Relaxed structures from a DFT study of N2O adsorbed on bare TiN(111), ending in Ti

They can include metastable forms and reference structures, such as a clean host or a free molecule. Learned potentials proposed many of the starting structures, and made any amorphous part.

A slab (N38O13Ti48, net moment 4.8 μB), relaxed in r2SCAN+rVV10 with the first 48 atoms held:
99
Lattice="10.3475 0 0 -5.1737 8.9612 0 0 0 25" pbc="T T F"
O 1.725 0 5
O 6.898 0 5
O -0.862 1.494 5
O 4.311 1.494 5
O 1.725 2.987 5
O 6.898 2.987 5
O -0.862 4.481 5
O 4.311 4.481 5
O -3.449 5.974 5
O 1.725 5.974 5
O -0.862 7.468 5
O 4.311 7.468 5
Ti 3.449 0 5.95
Ti 8.623 0 5.95
Ti 0.862 1.494 5.95
Ti 6.036 1.494 5.95
Ti -1.725 2.987 5.95
Ti 3.449 2.987 5.95
Ti 0.862 4.481 5.95
Ti 6.036 4.481 5.95
Ti -1.725 5.974 5.95
Ti 3.449 5.974 5.95
Ti -4.311 7.468 5.95
Ti 0.862 7.468 5.95
N 0 0 7.17
N 5.174 0 7.17
N 2.587 1.494 7.17
N 7.761 1.494 7.17
N 0 2.987 7.17
N 5.174 2.987 7.17
N -2.587 4.481 7.17
N 2.587 4.481 7.17
N 0 5.974 7.17
N 5.174 5.974 7.17
N -2.587 7.468 7.17
N 2.587 7.468 7.17
Ti 1.725 0 8.389
Ti 6.898 0 8.389
Ti -0.862 1.494 8.389
Ti 4.311 1.494 8.389
Ti 1.725 2.987 8.389
Ti 6.898 2.987 8.389
Ti -0.862 4.481 8.389
Ti 4.311 4.481 8.389
Ti -3.449 5.974 8.389
Ti 1.725 5.974 8.389
Ti -0.862 7.468 8.389
Ti 4.311 7.468 8.389
N 3.451 0.003 9.626
N 0.867 1.492 9.628
N 6.039 1.499 9.627
N -1.724 2.992 9.631
N 3.456 3 9.622
N 0.855 4.482 9.624
N 6.043 4.491 9.624
N -1.736 5.978 9.628
N 3.446 5.977 9.621
N -4.308 7.471 9.626
N 0.852 7.469 9.624
N 3.454 8.958 9.628
Ti 2.609 1.512 10.846
Ti -0.026 5.961 10.848
Ti 5.157 5.992 10.835
Ti 2.566 7.463 10.85
Ti 5.177 0.016 10.863
Ti 7.769 1.486 10.864
Ti 0.002 2.976 10.869
Ti 5.194 2.999 10.853
Ti -2.583 4.476 10.879
Ti 2.565 4.488 10.861
Ti -2.594 7.486 10.878
Ti -5.166 8.959 10.852
N 6.903 0.004 12.076
N 4.32 1.517 12.059
N 9.485 1.492 12.089
N 1.722 2.995 12.077
N 6.902 2.978 12.087
N -0.856 4.481 12.081
N 4.303 4.482 12.052
N -3.451 5.982 12.084
N 1.705 5.98 12.063
N -0.863 7.468 12.079
N 4.324 7.474 12.088
N -3.453 8.959 12.103
Ti 0.869 1.49 13.179
Ti 6.016 1.5 13.189
Ti -1.723 3.019 13.203
Ti 3.434 2.963 13.181
Ti 0.853 4.516 13.192
Ti 3.517 5.972 13.239
Ti 0.888 7.466 13.174
Ti 3.46 8.956 13.183
Ti 6.007 4.522 13.256
Ti -1.755 6.029 13.302
Ti -1.762 8.936 13.261
Ti 6.054 7.345 13.44
O -2.373 7.546 14.328
N 4.922 5.857 14.485
N 6.152 5.832 14.875

A slab (N38O13Ti48, net moment 4.4 μB), relaxed in r2SCAN+rVV10 with the first 48 atoms held:
99
Lattice="10.3475 0 0 -5.1737 8.9612 0 0 0 25" pbc="T T F"
O 1.725 0 5
O 6.898 0 5
O -0.862 1.494 5
O 4.311 1.494 5
O 1.725 2.987 5
O 6.898 2.987 5
O -0.862 4.481 5
O 4.311 4.481 5
O -3.449 5.974 5
O 1.725 5.974 5
O -0.862 7.468 5
O 4.311 7.468 5
Ti 3.449 0 5.95
Ti 8.623 0 5.95
Ti 0.862 1.494 5.95
Ti 6.036 1.494 5.95
Ti -1.725 2.987 5.95
Ti 3.449 2.987 5.95
Ti 0.862 4.481 5.95
Ti 6.036 4.481 5.95
Ti -1.725 5.974 5.95
Ti 3.449 5.974 5.95
Ti -4.311 7.468 5.95
Ti 0.862 7.468 5.95
N 0 0 7.17
N 5.174 0 7.17
N 2.587 1.494 7.17
N 7.761 1.494 7.17
N 0 2.987 7.17
N 5.174 2.987 7.17
N -2.587 4.481 7.17
N 2.587 4.481 7.17
N 0 5.974 7.17
N 5.174 5.974 7.17
N -2.587 7.468 7.17
N 2.587 7.468 7.17
Ti 1.725 0 8.389
Ti 6.898 0 8.389
Ti -0.862 1.494 8.389
Ti 4.311 1.494 8.389
Ti 1.725 2.987 8.389
Ti 6.898 2.987 8.389
Ti -0.862 4.481 8.389
Ti 4.311 4.481 8.389
Ti -3.449 5.974 8.389
Ti 1.725 5.974 8.389
Ti -0.862 7.468 8.389
Ti 4.311 7.468 8.389
N 3.452 0.008 9.616
N 8.618 0 9.624
N 0.862 1.496 9.626
N 6.039 1.499 9.623
N -1.714 2.985 9.636
N 3.457 3.003 9.623
N 0.86 4.472 9.635
N 6.048 4.491 9.626
N -1.725 5.969 9.627
N 3.448 5.975 9.624
N 0.852 7.463 9.624
N 6.031 7.472 9.616
Ti 10.334 0.015 10.84
Ti 2.593 1.524 10.845
Ti -2.577 7.464 10.818
Ti 5.173 0.012 10.854
Ti 7.756 1.488 10.862
Ti 0.016 2.954 10.901
Ti 5.197 3.002 10.856
Ti -2.564 4.461 10.88
Ti 2.58 4.501 10.865
Ti -0.016 5.944 10.873
Ti 5.167 5.98 10.857
Ti 2.569 7.455 10.854
N 4.33 1.517 12.045
N -3.432 8.949 11.98
N 6.896 0.006 12.075
N -0.839 1.498 12.117
N 1.713 2.968 12.111
N 6.915 2.991 12.092
N -0.865 4.49 12.127
N 4.306 4.484 12.079
N -3.452 5.982 12.079
N 1.703 5.972 12.084
N -0.859 7.472 12.065
N 4.291 7.463 12.065
Ti 3.442 0.011 13.212
Ti 8.632 0.016 13.167
Ti 6.024 1.52 13.188
Ti -1.726 3.013 13.207
Ti 3.441 2.962 13.163
Ti 0.87 4.486 13.208
Ti 0.895 7.472 13.175
Ti 5.99 4.54 13.269
Ti 3.499 5.995 13.265
Ti -1.802 6.153 13.304
Ti 6.001 7.438 13.312
Ti 0.979 1.277 13.356
O 5.146 5.952 14.305
N -2.616 7.592 14.422
N -3.319 8.739 14.569

A slab (N38O13Ti48, net moment 2.5 μB), relaxed in rev-vdW-DF2 with the first 48 atoms held:
99
Lattice="10.362 0 0 -5.181 8.9737 0 0 0 25.035" pbc="T T F"
O 1.727 0 5.007
O 6.908 0 5.007
O -0.863 1.496 5.007
O 4.317 1.496 5.007
O 1.727 2.991 5.007
O 6.908 2.991 5.007
O -0.863 4.487 5.007
O 4.317 4.487 5.007
O -3.454 5.982 5.007
O 1.727 5.982 5.007
O -0.863 7.479 5.007
O 4.317 7.479 5.007
Ti 3.454 0 5.958
Ti 8.635 0 5.958
Ti 0.863 1.496 5.958
Ti 6.045 1.496 5.958
Ti -1.727 2.991 5.958
Ti 3.454 2.991 5.958
Ti 0.863 4.487 5.958
Ti 6.045 4.487 5.958
Ti -1.727 5.982 5.958
Ti 3.454 5.982 5.958
Ti -4.317 7.479 5.958
Ti 0.863 7.479 5.958
N 0 0 7.18
N 5.181 0 7.18
N 2.591 1.496 7.18
N 7.772 1.496 7.18
N 0 2.991 7.18
N 5.181 2.991 7.18
N -2.591 4.487 7.18
N 2.591 4.487 7.18
N 0 5.982 7.18
N 5.181 5.982 7.18
N -2.591 7.479 7.18
N 2.591 7.479 7.18
Ti 1.727 0 8.401
Ti 6.908 0 8.401
Ti -0.863 1.496 8.401
Ti 4.317 1.496 8.401
Ti 1.727 2.991 8.401
Ti 6.908 2.991 8.401
Ti -0.863 4.487 8.401
Ti 4.317 4.487 8.401
Ti -3.454 5.982 8.401
Ti 1.727 5.982 8.401
Ti -0.863 7.479 8.401
Ti 4.317 7.479 8.401
N 3.449 0.005 9.639
N 8.638 0.007 9.633
N 0.867 1.5 9.637
N 6.043 1.502 9.641
N -1.726 2.999 9.639
N 0.875 4.495 9.638
N 6.042 4.479 9.65
N -1.729 5.984 9.637
N 3.462 5.976 9.636
N 0.861 7.482 9.632
N 6.036 7.474 9.638
N 3.467 2.992 9.65
Ti 2.605 7.452 10.845
Ti 0.002 0.015 10.865
Ti 5.163 0.011 10.868
Ti 2.582 1.501 10.88
Ti 7.774 1.516 10.87
Ti 0.009 3.001 10.873
Ti 5.199 2.962 10.922
Ti -2.589 4.499 10.881
Ti 2.619 4.488 10.898
Ti -0.011 5.987 10.864
Ti 5.171 5.958 10.899
Ti -2.602 7.476 10.87
N 1.736 8.966 11.994
N 1.729 0.007 12.105
N -0.847 1.52 12.082
N 1.738 3 12.117
N -0.865 4.49 12.105
N 1.734 5.979 12.089
N 6.899 5.979 12.119
N -0.89 7.478 12.081
N 4.322 7.473 12.089
N 4.338 1.5 12.157
N 6.901 2.976 12.158
N 4.311 4.507 12.164
Ti 3.468 0 13.19
Ti 0.859 1.501 13.205
Ti -1.722 2.985 13.19
Ti 3.462 3.02 13.225
Ti 0.856 4.494 13.196
Ti 6.027 4.498 13.226
Ti -1.718 5.995 13.204
Ti -4.304 7.495 13.196
Ti 0.872 7.484 13.197
Ti 3.459 8.971 13.199
Ti 6.14 1.336 13.441
Ti 3.355 6.163 13.35
N 1.838 8.797 14.48
N 2.519 7.611 14.572
O 6.484 0.748 15.382

A slab (N38O13Ti48, net moment 2.2 μB), relaxed in vdW-DF2 with the first 48 atoms held:
99
Lattice="10.6041 0 0 -5.3021 9.1834 0 0 0 25.62" pbc="T T F"
O 1.768 0 5.124
O 7.069 0 5.124
O -0.883 1.531 5.124
O 4.418 1.531 5.124
O 1.768 3.061 5.124
O 7.069 3.061 5.124
O -0.883 4.592 5.124
O 4.418 4.592 5.124
O -3.535 6.122 5.124
O 1.768 6.122 5.124
O -0.883 7.653 5.124
O 4.418 7.653 5.124
Ti 3.534 0 6.098
Ti 8.837 0 6.098
Ti 0.883 1.531 6.098
Ti 6.186 1.531 6.098
Ti -1.768 3.061 6.098
Ti 3.534 3.061 6.098
Ti 0.883 4.592 6.098
Ti 6.186 4.592 6.098
Ti -1.768 6.122 6.098
Ti 3.534 6.122 6.098
Ti -4.418 7.653 6.098
Ti 0.883 7.653 6.098
N 0 0 7.348
N 5.302 0 7.348
N 2.651 1.531 7.348
N 7.953 1.531 7.348
N 0 3.061 7.348
N 5.302 3.061 7.348
N -2.651 4.592 7.348
N 2.651 4.592 7.348
N 0 6.122 7.348
N 5.302 6.122 7.348
N -2.651 7.653 7.348
N 2.651 7.653 7.348
Ti 1.768 0 8.597
Ti 7.069 0 8.597
Ti -0.883 1.531 8.597
Ti 4.418 1.531 8.597
Ti 1.768 3.061 8.597
Ti 7.069 3.061 8.597
Ti -0.883 4.592 8.597
Ti 4.418 4.592 8.597
Ti -3.535 6.122 8.597
Ti 1.768 6.122 8.597
Ti -0.883 7.653 8.597
Ti 4.418 7.653 8.597
N 3.532 0.005 9.86
N 8.839 0.005 9.854
N 0.885 1.534 9.858
N 6.185 1.534 9.862
N -1.768 3.067 9.861
N 3.547 3.061 9.873
N 0.894 4.599 9.859
N 6.183 4.584 9.873
N -1.769 6.125 9.858
N 3.541 6.118 9.86
N 6.177 7.649 9.86
N 0.881 7.655 9.853
Ti 0.001 0.014 11.113
Ti 5.288 0.014 11.122
Ti 2.634 1.537 11.125
Ti 7.949 1.549 11.124
Ti 0.007 3.07 11.122
Ti -2.647 4.612 11.126
Ti -0.011 6.128 11.112
Ti 2.666 7.626 11.104
Ti -2.662 7.651 11.12
Ti 5.326 3.02 11.177
Ti 2.683 4.593 11.152
Ti 5.289 6.094 11.154
N 1.777 9.173 12.265
N 1.771 0.008 12.386
N 4.435 1.536 12.439
N -0.868 1.552 12.36
N 7.062 3.049 12.44
N 1.777 3.069 12.401
N -0.887 4.594 12.386
N 4.415 4.604 12.444
N 1.774 6.117 12.374
N 7.061 6.118 12.402
N 4.423 7.646 12.374
N -0.909 7.652 12.359
Ti 3.557 0.005 13.488
Ti 8.86 -0.001 13.521
Ti 0.874 1.531 13.514
Ti 3.544 3.091 13.528
Ti 8.833 3.051 13.488
Ti 0.871 4.594 13.5
Ti 6.165 4.601 13.529
Ti -1.754 6.136 13.514
Ti 0.882 7.646 13.519
Ti -4.4 7.672 13.5
Ti 3.433 6.306 13.685
Ti 6.294 1.345 13.805
N 1.905 8.965 14.807
N 2.587 7.768 14.908
O 6.648 0.739 15.752

A slab (N38O13Ti48), relaxed in rev-vdW-DF2 with the first 48 atoms held:
99
Lattice="10.362 0 0 -5.181 8.9737 0 0 0 25.035" pbc="T T F"
O 1.727 0 5.007
O 6.908 0 5.007
O -0.863 1.496 5.007
O 4.317 1.496 5.007
O 1.727 2.991 5.007
O 6.908 2.991 5.007
O -0.863 4.487 5.007
O 4.317 4.487 5.007
O -3.454 5.982 5.007
O 1.727 5.982 5.007
O -0.863 7.479 5.007
O 4.317 7.479 5.007
Ti 3.454 0 5.958
Ti 8.635 0 5.958
Ti 0.863 1.496 5.958
Ti 6.045 1.496 5.958
Ti -1.727 2.991 5.958
Ti 3.454 2.991 5.958
Ti 0.863 4.487 5.958
Ti 6.045 4.487 5.958
Ti -1.727 5.982 5.958
Ti 3.454 5.982 5.958
Ti -4.317 7.479 5.958
Ti 0.863 7.479 5.958
N 0 0 7.18
N 5.181 0 7.18
N 2.591 1.496 7.18
N 7.772 1.496 7.18
N 0 2.991 7.18
N 5.181 2.991 7.18
N -2.591 4.487 7.18
N 2.591 4.487 7.18
N 0 5.982 7.18
N 5.181 5.982 7.18
N -2.591 7.479 7.18
N 2.591 7.479 7.18
Ti 1.727 0 8.401
Ti 6.908 0 8.401
Ti -0.863 1.496 8.401
Ti 4.317 1.496 8.401
Ti 1.727 2.991 8.401
Ti 6.908 2.991 8.401
Ti -0.863 4.487 8.401
Ti 4.317 4.487 8.401
Ti -3.454 5.982 8.401
Ti 1.727 5.982 8.401
Ti -0.863 7.479 8.401
Ti 4.317 7.479 8.401
N 3.458 0.008 9.629
N 0.862 1.5 9.641
N 6.049 1.501 9.634
N -1.717 2.991 9.648
N 3.462 3.007 9.634
N 0.86 4.478 9.647
N 6.055 4.497 9.639
N -1.727 5.977 9.639
N 3.452 5.983 9.637
N 0.854 7.473 9.636
N 6.038 7.482 9.63
N 3.448 8.973 9.637
Ti -2.581 7.474 10.831
Ti 5.183 0.013 10.865
Ti 10.348 0.017 10.856
Ti 2.597 1.529 10.859
Ti 7.769 1.49 10.872
Ti 0.015 2.962 10.916
Ti 5.205 3.007 10.868
Ti -2.567 4.473 10.895
Ti 2.583 4.503 10.875
Ti -0.02 5.952 10.887
Ti 5.172 5.991 10.874
Ti 2.571 7.467 10.869
N -3.437 8.961 11.996
N 6.905 0.005 12.1
N 4.337 1.522 12.073
N 1.716 2.968 12.145
N 6.924 2.997 12.122
N 4.312 4.488 12.097
N -3.454 5.988 12.095
N 1.703 5.978 12.112
N -0.859 7.483 12.082
N 4.291 7.48 12.092
N -0.838 1.497 12.152
N -0.87 4.502 12.167
Ti 3.444 0.008 13.207
Ti 8.635 0.016 13.173
Ti 6.038 1.517 13.191
Ti -1.734 3.011 13.21
Ti 3.448 2.971 13.167
Ti 0.875 4.493 13.209
Ti 0.893 7.485 13.186
Ti 5.994 4.552 13.282
Ti 3.515 5.985 13.282
Ti -1.807 6.166 13.315
Ti 6.018 7.43 13.308
Ti 0.982 1.274 13.367
O 5.142 5.962 14.343
N -2.627 7.62 14.455
N -3.332 8.768 14.58

A slab (N38O13Ti48), relaxed in vdW-DF2 with the first 48 atoms held:
99
Lattice="10.6041 0 0 -5.3021 9.1834 0 0 0 25.62" pbc="T T F"
O 1.768 0 5.124
O 7.069 0 5.124
O -0.883 1.531 5.124
O 4.418 1.531 5.124
O 1.768 3.061 5.124
O 7.069 3.061 5.124
O -0.883 4.592 5.124
O 4.418 4.592 5.124
O -3.535 6.122 5.124
O 1.768 6.122 5.124
O -0.883 7.653 5.124
O 4.418 7.653 5.124
Ti 3.534 0 6.098
Ti 8.837 0 6.098
Ti 0.883 1.531 6.098
Ti 6.186 1.531 6.098
Ti -1.768 3.061 6.098
Ti 3.534 3.061 6.098
Ti 0.883 4.592 6.098
Ti 6.186 4.592 6.098
Ti -1.768 6.122 6.098
Ti 3.534 6.122 6.098
Ti -4.418 7.653 6.098
Ti 0.883 7.653 6.098
N 0 0 7.348
N 5.302 0 7.348
N 2.651 1.531 7.348
N 7.953 1.531 7.348
N 0 3.061 7.348
N 5.302 3.061 7.348
N -2.651 4.592 7.348
N 2.651 4.592 7.348
N 0 6.122 7.348
N 5.302 6.122 7.348
N -2.651 7.653 7.348
N 2.651 7.653 7.348
Ti 1.768 0 8.597
Ti 7.069 0 8.597
Ti -0.883 1.531 8.597
Ti 4.418 1.531 8.597
Ti 1.768 3.061 8.597
Ti 7.069 3.061 8.597
Ti -0.883 4.592 8.597
Ti 4.418 4.592 8.597
Ti -3.535 6.122 8.597
Ti 1.768 6.122 8.597
Ti -0.883 7.653 8.597
Ti 4.418 7.653 8.597
N 3.538 0.007 9.85
N 0.883 1.534 9.863
N 6.188 1.535 9.855
N -1.759 3.061 9.871
N 3.542 3.075 9.854
N 0.88 4.583 9.87
N 6.195 4.602 9.862
N -1.77 6.12 9.865
N 3.536 6.124 9.859
N 0.874 7.648 9.857
N 6.181 7.656 9.853
N 3.531 9.182 9.859
Ti -0.011 0.021 11.103
Ti 5.301 0.01 11.116
Ti 7.942 1.522 11.115
Ti 2.654 1.566 11.109
Ti 5.327 3.078 11.118
Ti -2.626 4.577 11.149
Ti 2.648 4.617 11.114
Ti -0.026 6.087 11.14
Ti 5.296 6.133 11.133
Ti 2.631 7.639 11.117
Ti -2.643 7.655 11.088
Ti 0.019 3.022 11.17
N -3.516 9.17 12.275
N 7.068 0.005 12.382
N -0.86 1.535 12.432
N 4.439 1.555 12.35
N 1.753 3.043 12.424
N 7.085 3.065 12.401
N 4.411 4.59 12.376
N 1.742 6.118 12.389
N 7.067 6.123 12.38
N -0.876 7.656 12.366
N 4.393 7.651 12.374
N -0.888 4.601 12.451
Ti 3.541 0.014 13.534
Ti 8.854 0.021 13.467
Ti 6.175 1.553 13.501
Ti 3.516 3.032 13.463
Ti -1.78 3.084 13.511
Ti 0.901 4.6 13.509
Ti 0.925 7.662 13.488
Ti 6.128 4.64 13.601
Ti 3.582 6.116 13.604
Ti -1.852 6.314 13.636
Ti 1.027 1.262 13.719
Ti 6.146 7.593 13.656
O 5.253 6.096 14.66
N -2.679 7.791 14.777
N -3.395 8.947 14.926
